Computed values

OH-terminated α-cristobalite SiO₂(101) with 4.9 single Si-OH groups per nm², band of the bend of OH bonded to Si (mixed with the bend of CH bonded to two C and Hf; Si-O stretch of O bonded to Hf and Si; the higher in wavenumber of 2 such; one mode per cell) at the reacting site after the step O-H* + Hf(MeCp)2Me(OMe) → O-Hf(MeCp)2(OMe)* + CH4, simulation cell of 1.6 nm² by PBEsol (remark: not checked against measurements; another conformer than in r2SCAN+rVV10; the product may have lower forms; rough, from few k-points) -> infrared intensity (per cell, summed over both in-plane directions) 3.6 km/mol
amorphous In-Ga-Zn oxide (In:Ga:Zn = 4:1:1), In atom (bonded to 6 O and 1 H; to 7 O without the defect; 2.14 Å from the defect) at an O vacancy holding one H (charge -1; as H on metal; the missing O was bonded to 3 In and 1 Zn; nearest metals In at 1.9 Å, Zn at 2.2 Å, In at 2.3 Å, In at 2.5 Å and Ga at 3.2 Å) by r2SCAN (remark: such values missed their lab check, which had only other elements; a learned potential made the glass; it may ionize in a larger cell; metals trap two of the electrons, and in HSE06 such forms are almost never as stable as charge +1) -> quadrupole coupling C_Q of ¹¹⁵In -221 MHz, field-gradient asymmetry η 0.58
an extra Ni atom in amorphous HfAl2O5, charge +1, Fermi level at mid-gap, mean over cells' lowest sites by r2SCAN (remark: not checked against measurements; a learned potential made the glass; the glass settled further in some cells) -> solution energy (against bulk Ni) 1.13 eV, solution energy (against a free Ni atom) -3.46 eV
MFM capacitor at 0 V (ferroelectric: Pca21 Hf₀.₅Zr₀.₅O₂ (111), both electrodes: Rh (111)), 6 cation planes thick, ordered alloy, fcc Rh strained to fit the film, abrupt single-domain model, polarization counted from cubic fluorite, with 1/2 O removed and 1/2 N added for each outermost cation at its top interface, polarized toward the top interface, at the interface that the polarization points toward by r2SCAN+rVV10 (remark: not checked against measurements) -> distance from the film's outermost cations to the electrode's first plane 2.54 Å, buckling of the electrode's first plane 0.14 Å, Bader charge of the nearer half of the electrode -0.25 e/nm², mean Bader charge of the film's outermost N -1.25 e, mean Bader charge of the film's outermost O -1.28 e, greatest height of the film's N beyond its outermost cations 1.26 Å
gas-phase dissociative ionization e⁻ + WF5(SMe) → WF5 + SMe⁺ (rearranged) + 2 e⁻ by B2GP-PLYP-D3(BJ)//ωB97X-D3(BJ) (remark: not checked against measurements) -> thermochemical threshold energy at 0 K 10.39 eV
uncoated AlN(101̄0) substrate, ordered monolayer of the carboxylic acid C19H38O2 (R-COOH → RCOO* + H*, R = octadecyl, H* on a surface anion), surface density 2.59 molecules per nm², 2 in each cell by rev-vdW-DF2 (remark: this kind of calculation missed its lab check) -> monolayer thickness (from the uncoated surface's top atom to the molecules', not counting H) 13.2 Å
amorphous In-Ga oxide (In:Ga = 1:2), Ga atom (with a share of the trapped electrons; neighbours O at 1.88, 1.96 and 2.00 Å; nearest metal In at 2.77 Å; 1.57 Å from the defect) at an O vacancy holding one H (charge -1; as H on metal; the missing O was bonded to 3 Ga; nearest metals Ga at 1.6 Å, In at 2.2 Å, Ga at 2.3 Å, Ga at 2.9 Å and Ga at 3.4 Å) by HSE06 ΔSCF on r2SCAN geometries (remark: not checked against measurements; a learned potential made the glass; metals trap two of the electrons, and in HSE06 such forms are almost never as stable as charge +1; without the cell's charged background, about 0.2 eV higher per unit of positive charge) -> core-level Ga 2p binding-energy shift (relative to its element's mean in the defect-free film) -0.66 eV
reaction AlH₃(N(CH₃)₃)* → AlH₂(N(CH₃)₃)* + H* on Ru(0001) precovered with 11.8 F per nm², A = 1.02 nm² by rev-vdW-DF2 (remark: this method missed its lab check on clean surfaces' barriers; the saddle has no imaginary mode on a rigid slab; any barrier to entering the layer is left out; the saddle is mainly another motion than the bond's breaking) -> energy of the transition state relative to the gas-phase reactant -4.33 eV
the aqueous cleavage of the Ti-O bond of Ti(OH)3-OTi(OH)3 (a cluster model of TiO2) by two HF, 3 further explicit waters, etchant at 1 mol/L, its parts already together, an alternative to the lowest path found, a path on which the metal first binds the new group by r2SCAN-D4/SMD//B3LYP-D4 (remark: this method missed its lab check; the metal has fewer neighbors than in many solids, so may react far more easily than its film; the metal may hold too few waters; ωB97M-V's barriers on metals are below measured ones; forms with a further bridge, which can be much lower, were left out) -> Gibbs energy barrier at 25 °C (largest rise from the reactants or any minimum reached first) 49.5 kJ/mol
P42/nmc HfO₂ with 3.12% of the anion sites occupied by N and 3.12% by H, Hf₃₂O₆₀N₂H₂ cell at its equilibrium lattice parameters by HSE06 on r2SCAN+rVV10 geometries (remark: not checked against measurements) -> highest filled level relative to the polar Pca21 phase's (aligned at the anions) 0.22 eV, lowest empty level relative to the polar Pca21 phase's (aligned at the anions) 0.07 eV
hexagonal NTa in P6̄m2, Ar at a vacancy trap on the N sublattice by r2SCAN (remark: not checked against measurements; the small cell strains the interstitial, raising its energy; a lower, broken-up form of the interstitial isn't counted) -> log10 of the vacancies per host atom needed to trap half of the Ar (100 °C) -104.1, log10 of the vacancies per host atom needed to trap half of the Ar (400 °C) -57.5, log10 of the vacancies per host atom needed to trap half of the Ar (800 °C) -35.9
amorphous Ga-Zn oxide (Ga:Zn = 5:1), O atom (bonded to 3 Ga; 2.74 Å from the defect) at an O vacancy holding two H (charge 0; as two H on metals; the missing O was bonded to 3 Ga; nearest metals Ga at 1.8 Å, Ga at 2.1 Å, Ga at 2.2 Å, Ga at 3.1 Å and Zn at 3.4 Å) by r2SCAN (remark: such values missed their lab check; a learned potential made the glass) -> quadrupole coupling C_Q of ¹⁷O 5.09 MHz, field-gradient asymmetry η 0.25
oxidation of the Ge–Sn bond in the GeSn cluster model GeF₃-SnH₃ by H₂O₂ in aqueous solution, 3 additional explicit water molecules, 1 M etchant, stepwise oxidation by ωB97M-V/SMD//B3LYP-D4 (remark: this method missed its lab check; no saddle was found, so a constrained structure stands in for it) -> electronic energy of the first transition state relative to the separated reactants (Ge-O forms) -22.4 kJ/mol
clean m-HfO₂(1̄11), O atom (in C12H10Co2O6; bonded to C, and to Hf of the surface; O-C 1.25 Å, O-surface Hf 2.14 Å) of reacted dicobalt hexacarbonyl tert-butylacetylene (rearranged), surface concentration Γ = 0.76 nm⁻² by r2SCAN on r2SCAN+rVV10 geometries (remark: other products may be lower) -> Bader charge of O (ground state) -1.25 e
As₂Se₃ (amorphous), one CO molecule, single-cell bottleneck, center-to-nearest-atom distance 1.31 Å in the pristine glass, closest approach 2.96 Å between O and As by r2SCAN on r2SCAN+rVV10 geometries (remark: not checked against measurements; a learned potential made the glass; a lower path may be missing) -> barrier to permeation (highest point of the easiest path through the glass, relative to the free gas) 1.10 eV, barrier to diffusion (highest point of the easiest path through the glass, relative to the lowest site) 0.95 eV
single Ag atom adsorbed on Al(100) by PBEsol (remark: the same calculation in r2SCAN+rVV10 missed its lab check on metal adatoms) -> adsorption energy from the free atom (negative if bound) -3.027 eV
a single S adatom on bare InAs(110) by transition-state theory on HSE06//r2SCAN+rVV10 with r2SCAN+rVV10's prefactor (remark: the same calculation in r2SCAN+rVV10 missed its lab check on barriers) -> rate per path of hopping in the easiest direction (25 °C) 0.32 s⁻¹, rate per path of hopping in the easiest direction (100 °C) 160 s⁻¹, rate per path of hopping in the easiest direction (250 °C) 190000 s⁻¹, rate per path of hopping in the easiest direction (400 °C) 9.4e+06 s⁻¹
hydroxylated α-Al2O3(0001), with 15.3 bridging OH per nm², C atom (in C4FeO4; bonded to O and Fe; C-O 1.15 Å, C-Fe 1.79 Å; one of 2 alike) of the adsorbed product of the step Fe(CO)5 → Fe(CO)4* + CO, coverage 0.73 per nm² by r2SCAN on r2SCAN+rVV10 geometries (remark: the product may have lower forms; less sure, as electrons probably drifted into a level that the hole pulls down) -> Bader charge of C (with the core hole, counting its charge) 0.40 e, adsorbate's gain of Bader electrons with the core hole (which overstates the charge transfer) 0.19
near-interface Ga vacancy, HfO₂ on (110) GaAs, depth 7.1 Å in GaAs from interface 2, the lower (110) GaAs face in contact with HfO₂, bonded to 4 As by HSE06 (remark: one site in one model) -> net spin moment (charge state -3) 0.00 μB, shortest distance across the vacancy, As-As (charge state -3) 3.46 Å
surface reaction N₂O* → N₂* + O* over Ir(111) at a Me-amd coverage of 2.5 per nm², 1.61 nm² cell, Me-amd: N,N'-dimethylacetamidinate by optB88-vdW//rev-vdW-DF2 (remark: the same calculation in rev-vdW-DF2 missed its lab check on clean surfaces' barriers; the clean surface's cell may differ in width) -> energy of the transition state less that on the clean surface, both relative to the gas -0.54 eV
thermal ALD of Ni on Ni(111) from Ni(EtCp)2, then O2, then NH3, doses: 10 Pa for 2 s then 100 Pa for 10 s then 100 Pa for 10 s, with 5 s purges by a mean-field microkinetic model on r2SCAN+rVV10//rev-vdW-DF2 (worse than guessing on published processes) (remark: this model missed its lab check; the model has no sink for the precursor's carbon, so any that stays limits growth; saturation is unsure, as dense layers rebuild the surface; no growth of Ni, with solid NiO favoured; that may be false, as this functional puts deposition too far uphill) -> net Ni growth per cycle (100 °C) 0.00 atoms/nm²
β-CSi, Pt incorporated on the Si sublattice, 3C polytype, charge +1, spin 1/2, about C1 symmetry, nucleus: Si with 4 C at 1.88 Å, 3.15 Å from the atom with the most spin by HSE06 (remark: the isotropic part lacks core polarization) -> principal ²⁹Si hyperfine value (smallest in size) -11.0 MHz, principal ²⁹Si hyperfine value (middle in size) -11.5 MHz, principal ²⁹Si hyperfine value (largest in size) -15.8 MHz
lone Ti adatom on stepped Au(111) at the B step (triangular microfacet) by r2SCAN+rVV10 (remark: this method missed its lab check on metal adatoms; a lower site may have been missed; one such structure, met by chance) -> adsorption energy from the free atom, once it has entered or rearranged the surface -5.185 eV
monoclinic O₂Zr in P2₁/c, complex of C incorporated on the O sublattice and Mg incorporated on the Zr sublattice, charge 0, spin 1, on the O site with 3 Zr at a mean 2.09 Å, about C1 symmetry, nucleus: O with 3 Zr at 2.15 to 2.21 Å and 1 Mg at 2.27 Å, 2.7 Å from the atom with the most spin by HSE06 -> net p spin on the atom (in its PAW sphere) 0.022 electrons